Simulation summary

* titanium diffusion along the [001]-tilt Σ13 (510) symmetric grain boundary in bcc Mo: DFT (PBEsol) (remark: the same calculation in r2SCAN missed its lab check) Arrhenius activation energy for diffusion along [001], including any point-defect formation term 2.89 eV, Arrhenius activation energy for diffusion along [1-50], including any point-defect formation term 4.52 eV, activation energy difference relative to bulk diffusion, along the easiest direction -1.49 eV, Q$_{gb}$,min − Q$_{bulk}$ + E$_{seg}$ -1.56 eV